Calculations on tetragonal scheelite bismuth vanadate (#88) (-1% uniaxial strain parallel to [001]) with HSE06 yield a calculated lowest direct band-gap energy E_dir of 3.478 eV, a hole effective mass mh* harmonically averaged over directions of 1.075 m₀, a strain energy per atom of 0.521 meV per atom and an applied uniaxial stress (σ > 0 for tension) of -1.300 GPa.

Calculations on tetragonal PdAg4Zn4 (#139) with PBEsol yield a lowest optical phonon frequency at Γ (imaginary shown as negative) of 51.25 cm⁻¹.